DFT results

vdW-DF-C09 predicts that hcp elemental silver(0001) surface (P6_3/mmc, hexagonal) (9.5 Å thick film) has a density of states within about 0.2 eV of the Fermi energy of 0.295 states/eV per atom. r2SCAN predicts that the (010) surface of ZrTiSi2 (Pmc21) (5.1 Å film) has a density of states within about 0.2 eV of the Fermi energy of 1.069 states/eV per atom. PBEsol gives rhombohedral CHf2N3Zr2(11-20) surface (R3m, rhombohedral) (6.4 Å thick film) (remark: doubtful) a density of states within about 0.2 eV of the Fermi energy of 0.466 states/eV per atom. r2SCAN gives cubic Sn3Y(111) surface (Pm-3m, cubic) (8.0 Å thick film) (remark: doubtful) a density of states within about 0.2 eV of the Fermi energy of 0.315 states/eV per atom. vdW-DF2 predicts that trigonal CdNiSn2(10-10) surface (P-3m1, trigonal) (7.3 Å thick film) has a density of states within about 0.2 eV of the Fermi energy of 0.665 states/eV per atom. PBE gives elemental bismuth-I (remark: doubtful) a density of states within about 0.2 eV of the Fermi energy of 0.044 states/eV per atom. PBE predicts that FeB-type zirconium monosilicide(100) surface (10.5 Å thick film) has a density of states within about 0.2 eV of the Fermi energy of 0.558 states/eV per atom. PBEsol predicts that bcc vanadium metal(110) surface (8.4 Å thick film) has a density of states within about 0.2 eV of the Fermi energy of 1.581 states/eV per atom. LDA gives monoclinic Hf2Ta3(100) surface (C2/m, monoclinic) (20.7 Å thick film) a density of states within about 0.2 eV of the Fermi energy of 1.264 states/eV per atom. LDA predicts that cubic copper (Fm-3m, cubic) has a density of states within about 0.2 eV of the Fermi energy of 0.299 states/eV per atom and an avg. Fermi velocity vF of 10.93 10⁵ m/s. PBE gives the (100) surface of WGeSn (C2/m) (17.3 Å film) a density of states within about 0.2 eV of the Fermi energy of 0.572 states/eV per atom. r2SCAN+D3(BJ)-ATM gives orthorhombic HfN2Ti(001) surface (Pmmn, orthorhombic) (5.3 Å thick film) a density of states within about 0.2 eV of the Fermi energy of 0.337 states/eV per atom.